PtCe (space group Cmcm) was studied in rVV10, where its μ_spin(Ce) equals 0.65 μB.
CeRu4P12 (space group Im-3) was studied in PBE0, where its μ_spin(Ce) equals 0.92 μB.
CeTl2P2S7 (space group P21/c) was studied in GGA-PBE, where its μ_spin(Ce) equals 0.95 μB.
Within HSE, filled skutterudite Fe4CeP12 (space group Im-3) is found to have a μ_spin(Ce) of 0.84 μB.
Within GGA-PBEsol, CeN (space group Fm-3m) is found to have a μ_spin(Ce) of 0.00 μB.
MgCu2-type Al2Ce was studied in r2SCAN+D3, where its μ_spin(Ce) equals 0.91 μB. In the lab, Al2Ce (Fd-3m) shows an ordered moment of 0.8 μB (for Ce, approximate amplitude of sinusoidally modulated moment (spin density wave)).
Within revTPSS, CeNi2Al3 (space group P6/mmm) is found to have a μ_spin(Ce) of 0.00 μB.